W<sub>24</sub>Mo<sub>7</sub>Sn (211) (Fm-3m)
functional: GGA-PBEsol
surface energy per unit area: 3.52 J m-2

Ba<sub>6</sub>CuAg (P-31c)
functional: r²SCAN
D<sub>calc</sub>: 3.83 g/cm^3
atomization energy per atom: 2.40 eV atom⁻¹
density of states at the Fermi energy: 0.97 per eV per atom

CaHg<sub>7</sub>Zn<sub>8</sub>S<sub>16</sub> (P1)
functional: r2SCANh
theoretical band-gap energy: 1.63 eV

Gd<sub>2</sub>SnI<sub>2</sub> (P-3m1)
functional: r2SCAN+rVV10
net spin moment: 0.00 μB/atom

Pb2ZrTiO6 (P4mm), interstitial Cd
functional: r²SCAN
effective volume of one added cadmium atom: 18.6 Å^3
change in total cell magnetisation on addition of one cadmium atom: 1.82 μB

PbIn<sub>16</sub>Ge<sub>7</sub>Te<sub>32</sub> (I-4)
functional: HSEsol
ΔH<sub>f</sub>: -0.23 eV atom⁻¹

KGa<sub>3</sub> (I-4m2)
functional: r2SCAN+rVV10
compression modulus: 42 GPa

Fe<sub>3</sub>Ni<sub>2</sub>N (P4<sub>1</sub>32)
functional: r2SCAN+rVV10
D<sub>calc</sub>: 8.20 g/cm^3
ΔE vs. competing phases: 38 meV per atom
atomization energy per atom: 4.99 eV atom⁻¹
density of states at the Fermi energy: 0.79 per eV per atom

Hf<sub>15</sub>PdC<sub>8</sub>N<sub>8</sub> (P1)
functional: r²SCAN
atomic volume: 12.2 Å³/atom

Ta<sub>2</sub>Cr<sub>2</sub>C<sub>3</sub> (31-1) (C2/m)
functional: r²SCAN
work function φ: 4.08 eV

Li<sub>4</sub>Sn<sub>3</sub>Se<sub>8</sub> (R-3m)
functional: r²SCAN
shear modulus: 18 GPa
Young's modulus (Y): 46 GPa

CaCu2O2 (I41/amd), (100) surface, another cut
functional: r2SCAN+U+rVV10
remark: may be polar
surface energy per unit area: 1.16 J m-2

PtIn<sub>31</sub>S<sub>32</sub> (P1)
functional: r²SCAN
D<sub>calc</sub>: 5.14 g/cm^3
ΔE vs. competing phases: 52 meV per atom
atomization energy per atom: 3.39 eV atom⁻¹

La<sub>4</sub>Zn<sub>2</sub>O (331) (Fd-3m)
functional: r2SCAN+rVV10
surface energy per unit area: 1.12 J m-2

Rh5Ga2Ge (Pbam)
functional: r²SCAN
√⟨v_F²⟩: 2.82 10⁵ m/s
plasma frequency along the a axis: 2.28 eV
plasma frequency for light polarized along b: 2.09 eV
unscreened plasma frequency along c: 3.12 eV

MgZrBi (P4/nmm)
functional: r²SCAN
atomic volume: 24.4 Å³/atom

LiCuIrO<sub>4</sub> (110) (Imma), slab: large
functional: r²SCAN
DFT-r2SCAN H<sub>2</sub>O adsorption energy: -0.96 eV
DFT-r2SCAN NH<sub>3</sub> adsorption energy: -1.44 eV
ΔE<sub>ad</sub>(H<sub>2</sub>O) − ΔE<sub>ad</sub>(NH<sub>3</sub>) from DFT with r²SCAN: 0.483 eV

Cu<sub>8</sub>Mg<sub>16</sub>In<sub>7</sub>WSe<sub>32</sub> (P1)
functional: r2SCAN+rVV10
compression modulus: 54 GPa

Lu<sub>15</sub>Cu<sub>16</sub>WO<sub>48</sub> (Cm)
functional: r2SCAN+U
remark: the magnetic order is undecided
largest local moment: 0.50 μB
μ_0M_s: 0.04 T
energy advantage of parallel spin alignment over the best alternative arrangement: 0.0 meV per magnetic atom

Pb<sub>3</sub>TeO<sub>6</sub> (C2/m)
functional: vdW-DF-cx
ΔH<sub>f</sub>: -1.17 eV atom⁻¹

Pb<sub>24</sub>MgSn<sub>8</sub>Te<sub>32</sub> (Cm), ISPIN = 1
functional: r2SCAN+rVV10
atomic volume: 33.7 Å³/atom

hexagonal CdSe
functional: r2SCAN+rVV10
degree of flatness of the equilibrium particle shape: 1
weighted surface energy of the Wulff shape: 0.50 J m-2

MgCd3Te4 (P-43m)
functional: r2SCAN+rVV10
D<sub>calc</sub>: 5.28 g/cm^3
ΔE vs. competing phases: 2 meV per atom
atomization energy per atom: 2.62 eV atom⁻¹

CaTi<sub>2</sub>O<sub>5</sub> (Pmmn)
functional: r²SCAN
electron polaron level depth (E<sub>CBM</sub> − ε<sub>pol</sub>): 0.64 eV
E<sub>ST</sub> (electron): 0.15 eV
Ti-centered electron polaron level depth: 0.64 eV